Relaxed structures from a DFT study of H on N's site at the threading mixed (a+c) dislocation in AlN (P63mc)

They can include metastable forms and reference structures, such as a clean host or a free molecule. Learned potentials proposed many of the starting structures, and made any amorphous part.

The defect in the dipole's cell (Al336HN335), relaxed in r2SCAN:
672
Lattice="18.421 -18.8895 1.8583 18.7425 18.8895 -2.6399 0 0 9.9566" pbc="T T T"
N 22.895 11.655 -1.541
Al 27.484 7.233 -1.411
N 19.834 11.697 -1.413
N 16.705 11.754 -1.444
Al 25.936 9.853 -1.27
N 21.573 14.375 -1.267
N 15.396 14.537 -1.291
Al 13.494 9.951 -1.153
N 18.508 14.419 -1.218
Al 26.065 4.575 -1.054
Al 24.432 7.206 -1.084
Al 15.107 7.211 -1
Al 22.874 9.871 -0.998
Al 24.463 12.52 -1.016
N 20.4 17.1 -0.952
Al 23.033 4.518 -0.851
Al 18.257 7.217 -0.884
Al 21.365 7.201 -0.912
Al 16.653 9.928 -0.93
Al 19.787 9.895 -0.885
Al 15.154 12.691 -0.893
N 17.325 17.164 -0.916
Al 27.887 2.019 -0.788
Al 16.831 4.519 -0.802
Al 19.955 4.519 -0.775
Al 18.31 12.602 -0.771
Al 21.411 12.569 -0.812
Al 31.393 1.235 -0.661
Al 24.839 1.848 -0.693
Al 34.482 0.98 -0.617
Al 18.677 1.82 -0.587
Al 21.763 1.818 -0.616
Al 20.097 15.286 -0.552
Al 29.561 -0.511 -0.535
Al 17.031 15.34 -0.543
Al 26.631 -0.803 -0.427
N 31.871 4.674 -0.297
Al 18.922 18.015 -0.241
Al 28.528 -3.484 -0.093
Al 9.44 0.453 -0.07
Al 33.409 3.7 -0.083
N 7.094 4.412 -0.013
Al 6.552 0.777 0.061
Al 3.495 0.866 0.076
Al 13.177 -3.683 0.233
N 28.981 4.636 0.327
N 8.832 7.097 0.297
Al 5.429 3.536 0.393
N 10.398 9.91 0.444
Al 30.303 -6.231 0.537
N 10.374 4.271 0.478
N 27.436 7.247 0.468
N 8.72 -4.67 0.634
Al 8.62 3.433 0.603
N 11.964 7.121 0.65
N 25.896 9.879 0.614
Al 11.766 -6.376 0.708
Al 30.552 3.869 0.738
Al 7.191 6.205 0.698
N 7.172 -7.279 0.793
N 26.052 4.554 0.827
N 24.412 7.208 0.803
N 13.522 9.955 0.763
Al 29.015 6.396 0.885
N 15.124 7.2 0.913
N 22.85 9.887 0.894
N 24.413 12.559 0.872
Al 10.254 -9.024 0.976
Al 10.274 -3.879 1
N 32.687 -1.534 0.979
N 13.676 4.415 0.961
N 23.043 4.505 1.042
Al 10.361 6.125 1.039
N 18.267 7.212 1.02
N 21.364 7.2 0.983
Al 27.47 9.003 1.039
N 16.663 9.931 0.977
N 19.779 9.905 1.015
N 15.162 12.7 1.017
H 31.084 -4.042 1.119
N 27.938 1.945 1.099
N 16.852 4.499 1.106
N 19.972 4.506 1.125
N 18.294 12.623 1.132
N 21.377 12.596 1.085
Al 8.744 -6.418 1.204
N 5.827 -4.578 1.172
N 31.421 1.391 1.236
N 24.869 1.819 1.207
Al 11.935 8.977 1.19
N 29.57 -0.542 1.336
N 34.506 1.054 1.29
N 12.501 1.613 1.327
N 15.604 1.765 1.31
N 18.699 1.802 1.315
N 21.787 1.801 1.284
Al 25.98 6.341 1.304
N 20.044 15.322 1.348
Al 32.523 -3.309 1.41
Al 27.621 3.735 1.381
Al 13.554 6.262 1.416
Al 24.408 8.982 1.371
Al 13.524 11.788 1.37
N 16.975 15.365 1.364
N 7.797 -1.971 1.502
N 20.518 -0.908 1.517
N 23.598 -0.903 1.49
N 26.663 -0.844 1.466
Al 12.159 3.441 1.539
Al 22.927 6.302 1.54
Al 15.075 9.028 1.466
Al 22.913 11.649 1.547
N 4.732 -1.837 1.615
N 11.319 -1.332 1.632
N 14.35 -0.995 1.632
N 17.435 -0.918 1.561
Al 24.614 3.627 1.629
Al 16.712 6.318 1.597
Al 19.837 6.311 1.633
Al 18.221 9.014 1.59
Al 21.332 8.987 1.557
Al 16.697 11.73 1.618
N 22.32 -14.391 1.716
N 19.203 -14.342 1.736
Al 7.388 -3.752 1.732
N 19.235 -3.615 1.743
N 22.33 -3.62 1.712
Al 34.302 -0.764 1.669
Al 15.32 3.585 1.714
Al 21.547 3.609 1.743
Al 19.834 11.684 1.666
N 18.876 18.055 1.657
N 25.456 -3.596 1.757
N 28.654 -3.5 1.818
Al 31.326 -0.503 1.78
N 9.414 0.485 1.792
Al 18.448 3.614 1.77
N 33.385 3.788 1.789
Al 21.56 14.353 1.819
Al 15.361 14.467 1.834
N 16.149 -14.274 1.895
N 20.928 -11.69 1.872
N 24.075 -11.74 1.927
N 22.542 -9.024 1.924
N 20.931 -6.319 1.863
N 24.054 -6.326 1.889
N 16.169 -3.634 1.859
Al 23.371 0.914 1.918
Al 26.474 0.986 1.854
Al 29.57 1.365 1.903
Al 18.486 14.391 1.868
Al 18.837 -17.98 1.969
N 17.831 -11.647 1.975
N 19.425 -8.994 1.954
N 25.686 -9.034 2.041
N 17.837 -6.309 1.955
N 27.205 -6.274 2.049
Al 4.404 -3.646 1.991
N 6.562 0.817 1.95
Al 14.127 0.835 2.007
N 3.515 0.896 1.974
Al 17.195 0.898 1.984
Al 20.279 0.905 1.962
N 16.339 -8.981 2.129
N 13.151 -3.759 2.099
Al 28.299 -1.665 2.115
Al 33.034 2.009 2.053
Al 20.38 17.073 2.127
Al 20.729 -15.299 2.224
N 14.766 -11.61 2.25
N 14.775 -6.343 2.182
Al 19.013 -1.803 2.197
Al 22.096 -1.802 2.163
Al 25.189 -1.767 2.158
Al 11.174 0.522 2.177
Al 17.312 17.129 2.16
Al 17.659 -15.261 2.308
Al 15.944 -1.824 2.277
Al 9.487 -1.488 2.335
Al 6.348 -1.019 2.286
N 5.452 3.571 2.3
Al 22.469 -12.62 2.425
N 13.265 -8.975 2.448
N 30.392 -6.164 2.432
Al 17.735 -4.507 2.446
Al 20.805 -4.509 2.362
Al 23.92 -4.501 2.37
Al 12.899 -1.969 2.394
Al 3.251 -0.925 2.351
Al 19.369 -12.583 2.455
Al 20.977 -9.905 2.507
Al 24.097 -9.933 2.546
Al 19.399 -7.201 2.516
Al 22.498 -7.214 2.478
Al 27.113 -4.417 2.465
N 8.637 3.439 2.494
N 30.417 3.717 2.509
Al 16.315 -12.539 2.647
Al 17.896 -9.881 2.618
Al 25.635 -7.198 2.572
N 11.714 -6.345 2.587
N 7.22 6.223 2.607
N 11.724 -11.601 2.668
Al 27.237 -9.951 2.74
Al 16.341 -7.204 2.689
Al 14.716 -4.553 2.65
Al 8.193 1.594 2.653
Al 5.112 1.742 2.664
Al 2.031 1.802 2.675
Al 28.78 -7.126 2.847
N 10.146 -3.662 2.77
Al 31.959 4.614 2.817
N 28.954 6.363 2.766
Al 14.837 -9.857 2.88
N 10.204 -8.999 2.857
Al 30.539 -4.287 2.944
N 27.422 8.98 2.923
Al 13.294 -12.486 3.041
Al 13.294 -7.211 3.009
Al 7.097 4.374 3.049
N 10.417 6.126 2.961
N 8.689 -6.364 3.082
Al 11.704 -4.556 3.103
N 11.971 8.964 3.106
N 32.352 -3.344 3.231
N 27.523 3.663 3.247
N 25.927 6.309 3.19
Al 11.786 -9.858 3.266
N 13.582 6.247 3.327
N 24.37 8.965 3.26
N 13.545 11.799 3.284
N 12.14 3.451 3.431
Al 29.084 4.619 3.442
N 22.887 6.279 3.434
Al 8.802 7.085 3.358
N 15.091 9.027 3.377
N 22.895 11.656 3.437
Al 10.262 -7.252 3.45
N 24.55 3.587 3.521
N 16.707 6.305 3.503
N 19.813 6.295 3.533
N 18.219 9.014 3.493
N 21.312 8.982 3.453
Al 10.369 9.905 3.505
N 16.711 11.746 3.528
N 7.287 -3.666 3.598
N 34.263 -0.742 3.559
N 15.298 3.564 3.621
N 21.5 3.579 3.642
Al 10.416 4.297 3.562
Al 27.483 7.234 3.567
N 19.833 11.698 3.566
N 31.323 -0.534 3.651
N 18.414 3.59 3.674
Al 11.945 7.129 3.71
Al 25.936 9.853 3.708
N 21.566 14.376 3.714
N 15.35 14.495 3.732
Al 8.839 -4.628 3.752
N 23.322 0.876 3.819
N 26.428 0.942 3.756
N 29.533 1.303 3.792
Al 13.492 9.951 3.829
N 18.489 14.419 3.77
N 18.857 -17.945 3.871
Al 7.221 -7.262 3.89
N 4.336 -3.6 3.883
N 14.1 0.8 3.902
N 17.159 0.865 3.883
N 20.236 0.872 3.863
N 33.025 2.05 3.935
Al 26.066 4.574 3.925
Al 24.432 7.206 3.894
N 28.26 -1.718 4.022
Al 13.653 4.456 4.022
Al 15.108 7.209 3.979
Al 16.655 9.922 4.047
Al 22.874 9.871 3.98
Al 24.462 12.52 3.963
N 20.396 17.098 4.028
N 20.747 -15.27 4.126
N 18.971 -1.836 4.096
N 22.057 -1.835 4.063
N 25.155 -1.805 4.057
Al 32.678 -1.631 4.068
N 11.155 0.553 4.052
Al 23.035 4.517 4.127
Al 18.258 7.216 4.094
Al 21.366 7.201 4.066
Al 19.787 9.895 4.094
Al 15.147 12.648 4.092
N 17.315 17.154 4.062
N 17.667 -15.222 4.203
N 15.903 -1.864 4.173
N 9.43 -1.381 4.237
N 6.29 -0.964 4.188
Al 27.891 2.017 4.194
Al 16.832 4.518 4.177
Al 19.956 4.518 4.203
Al 18.306 12.599 4.21
Al 21.409 12.569 4.168
N 22.482 -12.597 4.327
Al 5.842 -4.601 4.27
N 17.692 -4.536 4.339
N 20.773 -4.532 4.261
N 23.898 -4.526 4.275
N 12.879 -2.024 4.272
N 3.197 -0.878 4.251
Al 31.4 1.239 4.326
Al 24.845 1.843 4.284
N 19.369 -12.562 4.351
N 20.971 -9.898 4.406
N 19.373 -7.211 4.412
N 22.487 -7.223 4.382
N 27.086 -4.457 4.385
Al 29.581 -0.522 4.431
Al 34.498 0.994 4.369
Al 12.502 1.678 4.397
Al 15.588 1.794 4.384
Al 18.678 1.82 4.391
Al 21.766 1.817 4.362
Al 16.986 15.334 4.441
Al 20.084 15.285 4.429
N 16.299 -12.512 4.533
N 17.874 -9.873 4.509
N 24.108 -9.929 4.453
N 25.643 -7.214 4.484
N 14.654 -4.589 4.534
Al 26.661 -0.82 4.54
N 8.143 1.658 4.544
Al 17.375 -17.029 4.597
N 16.298 -7.217 4.578
Al 7.745 -2.045 4.601
Al 17.419 -0.894 4.638
Al 20.499 -0.891 4.594
Al 23.582 -0.883 4.569
N 1.988 1.844 4.574
N 5.072 1.788 4.564
N 27.266 -9.962 4.655
Al 4.703 -1.869 4.694
Al 11.29 -1.213 4.728
Al 14.337 -0.953 4.707
N 31.875 4.682 4.683
Al 18.911 18.01 4.737
Al 19.244 -14.371 4.819
Al 22.343 -14.418 4.791
N 14.798 -9.861 4.765
N 28.815 -7.154 4.755
N 30.317 -4.329 4.837
Al 19.224 -3.597 4.821
Al 22.313 -3.602 4.785
Al 25.438 -3.572 4.813
N 13.25 -12.497 4.919
N 13.237 -7.238 4.893
Al 20.924 -6.306 4.94
Al 16.17 -3.608 4.944
Al 9.441 0.453 4.908
Al 33.411 3.707 4.897
Al 16.21 -14.308 4.988
Al 24.07 -11.751 4.996
Al 20.943 -11.7 4.951
Al 19.436 -8.991 5.036
Al 22.537 -9.019 4.999
Al 17.844 -6.296 5.038
Al 24.036 -6.309 4.963
N 11.619 -4.636 4.971
Al 28.624 -3.484 4.994
Al 6.554 0.777 5.039
N 7.094 4.412 4.965
Al 17.868 -11.659 5.062
N 11.738 -9.879 5.147
Al 25.666 -9.03 5.107
Al 27.175 -6.25 5.118
Al 3.498 0.867 5.054
Al 16.367 -8.978 5.218
Al 13.177 -3.683 5.211
Al 14.822 -11.628 5.343
N 10.203 -7.282 5.33
Al 14.797 -6.322 5.276
N 28.973 4.646 5.303
N 8.831 7.096 5.275
Al 5.429 3.536 5.372
N 27.434 7.25 5.447
N 10.396 9.908 5.421
Al 13.309 -8.987 5.543
Al 30.335 -6.119 5.48
N 10.374 4.271 5.456
N 8.719 -4.67 5.613
Al 8.62 3.433 5.581
N 11.963 7.121 5.629
N 25.895 9.881 5.593
Al 11.766 -6.375 5.686
Al 30.547 3.892 5.709
Al 7.191 6.204 5.676
N 13.513 9.957 5.748
Al 11.783 -11.626 5.766
N 7.171 -7.278 5.771
N 26.051 4.556 5.806
N 24.411 7.209 5.781
N 13.676 4.415 5.94
Al 29.012 6.402 5.865
N 15.123 7.201 5.892
N 22.849 9.888 5.872
N 24.411 12.56 5.85
Al 10.253 -9.023 5.954
Al 10.273 -3.879 5.979
N 32.655 -1.59 5.972
N 23.042 4.506 6.02
Al 10.361 6.125 6.017
N 18.266 7.212 5.998
N 21.363 7.201 5.961
Al 27.469 9.006 6.018
N 16.663 9.93 5.955
N 19.778 9.906 5.993
N 15.153 12.671 5.998
N 27.937 1.948 6.078
N 16.852 4.499 6.085
N 19.971 4.507 6.103
N 18.286 12.621 6.112
N 21.373 12.597 6.064
Al 8.744 -6.418 6.182
N 5.825 -4.578 6.151
Al 32.285 -3.405 6.186
N 31.426 1.365 6.223
N 24.866 1.821 6.183
Al 11.931 8.977 6.167
N 29.556 -0.551 6.307
N 34.502 1.032 6.275
N 12.5 1.613 6.305
N 15.604 1.765 6.288
N 18.698 1.802 6.294
N 21.786 1.801 6.262
Al 25.979 6.342 6.282
Al 24.407 8.983 6.349
Al 13.5 11.803 6.328
N 20.024 15.321 6.326
N 16.912 15.359 6.334
N 26.653 -0.84 6.435
Al 27.62 3.739 6.36
Al 13.554 6.262 6.394
Al 15.071 9.031 6.44
N 17.334 -16.99 6.495
N 7.796 -1.971 6.48
N 17.434 -0.918 6.539
N 20.516 -0.907 6.495
N 23.594 -0.901 6.468
Al 12.159 3.441 6.517
Al 22.926 6.303 6.518
Al 21.331 8.988 6.536
Al 22.911 11.651 6.526
N 4.73 -1.837 6.594
N 11.319 -1.332 6.611
N 14.35 -0.994 6.61
Al 34.276 -0.796 6.643
Al 24.612 3.629 6.607
Al 16.711 6.319 6.575
Al 19.836 6.312 6.611
Al 18.219 9.015 6.568
Al 16.691 11.729 6.602
Al 19.83 11.686 6.645
N 18.857 18.049 6.634
N 22.322 -14.391 6.695
N 19.206 -14.339 6.715
Al 7.386 -3.752 6.711
N 19.234 -3.614 6.72
N 22.325 -3.619 6.688
N 25.44 -3.596 6.72
Al 15.319 3.585 6.692
Al 18.448 3.615 6.748
Al 21.546 3.61 6.721
Al 15.253 14.46 6.742
N 20.93 -6.319 6.841
N 16.169 -3.634 6.837
Al 31.31 -0.523 6.76
N 9.414 0.485 6.77
Al 26.468 0.989 6.826
N 33.386 3.779 6.767
Al 18.451 14.393 6.836
Al 21.549 14.355 6.796
Al 18.844 -17.976 6.949
N 16.151 -14.271 6.874
N 20.928 -11.689 6.851
N 24.075 -11.741 6.905
N 19.425 -8.994 6.932
N 22.541 -9.024 6.902
N 17.837 -6.309 6.933
N 24.051 -6.326 6.869
N 28.587 -3.477 6.887
N 6.561 0.817 6.929
Al 20.278 0.906 6.94
Al 23.369 0.915 6.895
Al 29.572 1.365 6.876
N 17.832 -11.646 6.953
N 25.684 -9.036 7.017
N 27.195 -6.274 7.028
Al 4.4 -3.646 6.971
Al 14.126 0.835 6.985
N 3.514 0.895 6.953
Al 17.195 0.899 6.962
Al 33.034 1.998 7.027
N 16.339 -8.98 7.108
N 13.15 -3.759 7.078
Al 22.092 -1.801 7.139
Al 25.181 -1.767 7.129
Al 28.266 -1.635 7.115
Al 17.285 17.12 7.134
Al 20.367 17.073 7.103
Al 20.731 -15.298 7.202
N 14.767 -11.607 7.228
N 14.775 -6.342 7.16
Al 19.012 -1.803 7.175
Al 11.173 0.523 7.155
Al 17.663 -15.256 7.288
Al 20.801 -4.508 7.339
Al 23.908 -4.5 7.345
Al 15.944 -1.824 7.255
Al 9.487 -1.487 7.313
Al 6.346 -1.019 7.264
Al 3.247 -0.926 7.33
N 5.452 3.57 7.279
Al 19.37 -12.582 7.433
Al 22.469 -12.62 7.403
N 13.265 -8.974 7.426
N 30.377 -6.141 7.409
Al 17.734 -4.507 7.424
Al 12.899 -1.969 7.372
Al 20.977 -9.905 7.485
Al 24.096 -9.935 7.524
Al 19.398 -7.201 7.495
Al 22.495 -7.215 7.457
Al 25.629 -7.203 7.549
Al 27.048 -4.423 7.451
N 8.637 3.438 7.473
N 30.416 3.713 7.475
Al 16.315 -12.536 7.625
N 11.723 -11.599 7.647
Al 17.896 -9.88 7.596
N 11.714 -6.344 7.565
Al 14.716 -4.553 7.628
Al 8.193 1.594 7.631
Al 5.111 1.741 7.643
N 7.218 6.221 7.585
Al 27.236 -9.953 7.714
Al 16.341 -7.204 7.667
N 10.146 -3.661 7.749
Al 2.029 1.8 7.654
N 28.956 6.36 7.745
N 10.203 -8.998 7.835
Al 28.776 -7.129 7.797
Al 31.96 4.607 7.793
Al 14.838 -9.855 7.858
N 10.416 6.126 7.94
N 27.422 8.979 7.901
Al 13.296 -12.48 8.021
Al 13.294 -7.21 7.987
Al 30.209 -4.304 8.013
Al 7.097 4.373 8.028
N 8.688 -6.363 8.061
Al 11.704 -4.556 8.081
N 32.082 -3.486 8.078
N 11.969 8.966 8.086
Al 11.786 -9.856 8.244
N 27.523 3.667 8.226
N 25.927 6.31 8.168
N 24.37 8.965 8.238
N 13.582 6.248 8.305
Al 8.8 7.081 8.336
N 13.534 11.824 8.251
Al 10.262 -7.251 8.429
N 12.14 3.452 8.409
Al 29.089 4.614 8.422
N 22.886 6.28 8.413
N 15.09 9.032 8.352
N 21.312 8.982 8.432
N 34.218 -0.778 8.53
N 24.548 3.59 8.499
Al 10.416 4.296 8.54
N 16.706 6.307 8.481
N 19.812 6.297 8.511
N 18.217 9.017 8.472
Al 10.358 9.889 8.488
N 7.284 -3.666 8.576
N 31.292 -0.548 8.632
N 15.297 3.565 8.599
N 21.499 3.58 8.62
Al 8.838 -4.628 8.731
N 26.418 0.949 8.731
N 18.413 3.59 8.652
Al 11.945 7.128 8.689
N 18.856 -17.949 8.85
N 20.233 0.873 8.841
N 23.318 0.879 8.797
N 29.528 1.307 8.765
Al 7.219 -7.26 8.869
N 4.328 -3.6 8.861
N 14.099 0.8 8.88
N 17.158 0.865 8.861
N 33.019 2.042 8.907
N 22.049 -1.834 9.041
N 25.139 -1.803 9.033
N 28.219 -1.673 9.009
Al 32.616 -1.675 9.029
N 11.154 0.553 9.03
Al 13.653 4.457 9
N 20.746 -15.272 9.105
N 18.968 -1.836 9.074
N 17.666 -15.228 9.183
Al 5.837 -4.6 9.248
N 20.765 -4.533 9.239
N 15.901 -1.864 9.152
N 9.428 -1.38 9.214
N 6.287 -0.964 9.167
N 3.189 -0.88 9.229
N 19.368 -12.564 9.33
N 22.48 -12.599 9.306
N 17.689 -4.536 9.317
N 23.874 -4.526 9.252
N 12.878 -2.024 9.251
N 20.97 -9.899 9.385
N 24.105 -9.932 9.431
N 19.371 -7.212 9.391
N 22.482 -7.226 9.36
N 26.988 -4.472 9.358
Al 12.502 1.678 9.376
Al 15.588 1.795 9.362
N 16.298 -12.515 9.511
N 17.873 -9.875 9.488
N 25.632 -7.224 9.461
N 14.653 -4.589 9.512
Al 23.571 -0.88 9.547
N 8.141 1.658 9.522
N 5.069 1.788 9.542
Al 17.371 -17.038 9.575
N 27.261 -9.967 9.632
N 16.297 -7.218 9.556
Al 7.743 -2.045 9.579
Al 17.418 -0.894 9.617
Al 20.495 -0.89 9.573
N 1.983 1.841 9.553
N 14.798 -9.863 9.744
N 28.796 -7.167 9.724
Al 4.698 -1.869 9.672
Al 11.289 -1.212 9.705
Al 14.336 -0.952 9.686
Al 19.243 -14.374 9.797
Al 22.342 -14.42 9.769
Al 19.219 -3.597 9.8
Al 22.299 -3.601 9.765
Al 25.394 -3.566 9.807
N 13.25 -12.501 9.898
Al 20.942 -11.702 9.929
N 13.237 -7.238 9.871
Al 20.922 -6.307 9.919
Al 24.03 -6.31 9.94
N 11.619 -4.636 9.949
Al 16.168 -3.608 9.922
Al 16.209 -14.312 9.966
Al 24.068 -11.753 9.974
Al 17.867 -11.661 10.04
Al 19.435 -8.992 10.014
Al 22.535 -9.021 9.977
Al 17.843 -6.297 10.017
N 11.739 -9.88 10.125
Al 25.661 -9.035 10.087
Al 27.151 -6.252 10.096
Al 16.367 -8.979 10.197
Al 14.822 -11.63 10.322
N 10.204 -7.282 10.308
Al 14.796 -6.323 10.255
Al 13.309 -8.987 10.521
Al 11.784 -11.628 10.745
N 17.324 -17 11.471
